According to ωB97M-V//ωB97X-D3(BJ), the complex of RuH(PF₃)₄ with H₂O produced in the gas-phase abstraction reaction between RuH₂(PF₃)₄ and OH (doublet) (remark: not checked against measurements) has a H(298 K) − ΣH(free reactants, 298 K) of -184.3 kJ/mol.
According to rev-vdW-DF2, the band of the Si-O stretch of O bonded to three Ru and Si (mixed with the symmetric Ru-O stretch of O bonded to three Ru and Si; one mode per cell) at the reacting site after the step SiMe3(NMe2) → SiMe3* + NMe2* on Ru(0001), with a quarter layer of O in hcp hollows (2×2) (1.0 nm² cell) (remark: such values missed their lab check in r2SCAN+rVV10; the product may have lower forms) has a band position (harmonic approximation) of 780 cm⁻¹.
At the r2SCAN level, Mg on Ga's site near the interface of pseudomorphic Al0.25Ga0.75N on GaN(0001) (3.7 Å into the GaN from interface 1, the Ga face, (0001), of GaN against Al0.25Ga0.75N) (remark: one site in one model; shallow levels aren't counted) shows a sole stable charge state within the GaN band gap of -1 e.
According to RPBE on r2SCAN geometries, a Si-on-C substitution in MoC (molybdenum monocarbide) (No. 187) (remark: not checked against measurements) has a Si impurity formation energy, referenced to bulk Si and diamond of 2.69 eV.
At the r2SCAN+rVV10 on r2SCAN geometries level, the recoil ejection of N from the surface of initially bare Cu(110), then modified (added N: 5.6 per nm²) (kick along the outward normal to the N atom, which has 4 N-Cu bonds to the surface and is outermost, 0.72 nm² cell at 0 K) (remark: the same calculation in r2SCAN missed its lab check on differences between elements' cohesive energies) shows a single-point removal energy of neutral N with no geometry optimization of 5.32 eV.
According to RPBE on r2SCAN+rVV10 geometries, an MIM capacitor of t-phase (P42/nmc) ZrO₂ (100) with its Ta-terminated TaN(111) top and bottom electrodes shorted (8 cation planes thick, clamped to the polar phase's lattice, pseudocubic indices, fourfold axis in the plane along the polar phase's long axis, rock-salt TaN strained to fit the film, abrupt single-domain model) (remark: not checked against measurements; an electrode reconstructed; a band edge may be pinned at the Fermi level; an electrode reconstructed in the reference capacitor) has an energy relative to the polar capacitor attributable to the two interfaces plus the field of -0.19 J m-2.
According to HSE06, a S-on-O substitution paired with an As-on-Si substitution in quartz (silica) (No. 154) (in its lowest form at each charge) (remark: the supercell may bias an open shell's anisotropy; not checked against measurements) has a CTL (0/-1) referenced to the valence band edge, cell volume changed hydrostatically by -1.5% of 4.280 eV, a CTL (0/-1) referenced to the valence band edge, cell volume changed hydrostatically by +1.5% of 4.278 eV, a thermodynamic transition level ε(0/-1) relative to the valence band maximum under -2% biaxial strain in the (001) plane of 4.364 eV, a thermodynamic transition level ε(0/-1) relative to the valence band maximum under +2% biaxial strain in the (001) plane of 4.219 eV, a CTL (0/-1) from the valence band edge at -1% strain, [100] uniaxial loading, most favourable orientation of 4.260 eV and a CTL (0/-1) from the valence band edge at +1% strain, [100] uniaxial loading, most favourable orientation of 4.222 eV.
According to HSE06, an Y-on-Zr substitution paired with a La-on-Zr substitution in HfZrO₄ (HZO) (No. 7) (an ordered alloy, in its lowest form at each charge) (remark: the pair may not be bound; its two charges lie on unlike sites or axes; not checked against measurements) has a CTL (0/-2) referenced to the valence band edge, cell volume changed hydrostatically by -1.5% of 1.110 eV, a CTL (0/-2) referenced to the valence band edge, cell volume changed hydrostatically by +1.5% of 1.071 eV, a thermodynamic transition level ε(0/-2) relative to the valence band maximum under -2% biaxial strain in the (001) plane of 1.131 eV, a thermodynamic transition level ε(0/-2) relative to the valence band maximum under +2% biaxial strain in the (001) plane of 1.062 eV, an ε(0/-2) − E_VBM under [100] uniaxial stress at -1% strain of 1.107 eV and an ε(0/-2) − E_VBM under [100] uniaxial stress at +1% strain of 1.068 eV.
According to r2SCAN on r2SCAN+rVV10 geometries, a free-standing (101) film of 6 cation layers cut from tetragonal (P42/nmc) Hf0.5Zr0.5O2 (indexed on a 3.6 × 3.6 × 5.2 Å cell, Hf and Zr in alternate planes, with 2 H2O taken up on each face, doped with 2 Gd for Hf and 1 O vacancy per 45 Å² cell, dopants in the second cation layer at the face with the higher vacuum level before doping) (remark: the same calculation in r2SCAN+rVV10 missed its lab check; includes a lasting rearrangement of the host; includes a move of the O vacancy to the surface) has a segregation energy (mid-film reference, negative values favorable) of -0.147 eV per Gd.
At the RPBE//r2SCAN+rVV10 level, initially bare Si(111), with adatoms and rest atoms (2×2), after adsorbing 3.9 Br per nm² (1.53 nm² cell) (remark: r2SCAN+rVV10 missed its lab check on level shifts) shows a ΔE_vac vs. the unmodified surface (referenced to the potential deep in the slab) of 0.41 eV.
At the HSE06 on r2SCAN geometries level, a Ga atom (bonded to 5 O; 3.34 Å from the defect) at an O vacancy holding one H (charge -1; as H on metal; the missing O was bonded to 1 In and 3 Ga; nearest metals Ga at 1.7 Å, Ga at 1.9 Å, Ga at 2.2 Å, In at 2.5 Å and Ga at 3.4 Å) in amorphous In-Ga oxide (In:Ga = 1:2) (remark: such values missed their lab check; a learned potential made the glass; it may ionize in a larger cell; metals trap two of the electrons, and in HSE06 such forms are almost never as stable as charge +1) shows a NQCC C_Q for Ga-71 of 15.0 MHz.
According to HSE06, an Al interstitial in zincblende gallium phosphide (No. 216) (charge +1) has a dNN(Al–P) of 2.32 Å, a k_stretch(Al–P) for the nearest P of 8.2 eV/Å², a d(Al–P) for the 2nd–4th nearest P atoms of 2.43 Å, an Al–P stretching force constant for the 2nd to 4th nearest P atoms of 5.1 eV/Å², a dNN(Al–Ga) of 2.56 Å and a k_stretch(Al–Ga) for the nearest Ga of 4.9 eV/Å².